* parallel bilayer of CdI2-type ZnBr2 on ZrSe2 sliding from AbC AbC to AbC BcA stacking, sites lettered from the bottom, anions in capitals, strained to a common lattice: LDA (remark: not checked against measurements; rough, as the gap is nearly or fully closed) change in the electrostatic potential step (top vacuum minus bottom vacuum) -82.8 mV, out-of-plane 2D switchable polarisation (magnitude of ΔP$_{z}$/2) 0.366 pC/m, energy barrier for sliding out of AbC AbC stacking 22.94 meV per unit cell, sliding barrier normalized by interface area, out of AbC AbC stacking 1.950 meV/Å^2, sliding energy barrier from AbC BcA stacking 5.04 meV per unit cell, theoretical interlayer shear strength, sliding out of AbC AbC stacking 388 MPa
* a parallel bilayer of MoSi2N4 sliding from AbBcBbA BcCaCcB to AbBcBbA CaAbAaC stacking, under a vertical pressure of 8 GPa, sites lettered from the bottom, anions in capitals: HSE06-D3(BJ) on r2SCAN+rVV10 geometries (remark: not checked against measurements) change in the electrostatic potential step (top vacuum minus bottom vacuum) -659.5 mV, out-of-plane 2D switchable polarisation (magnitude of ΔP$_{z}$/2) 2.920 pC/m